Simulation summary

Crystal & Symmetry & Theory & Sc 3d contribution to N(E$_F$) in states per eV per Sc atom & Zn 3d contribution to N(E$_F$) in states per eV per Zn atom \\
\hline
tetragonal Sc$_2$Mg$_2$Zn & I4/mmm, no. 139 & r2SCAN meta-GGA & 1.22 & 0.018 \\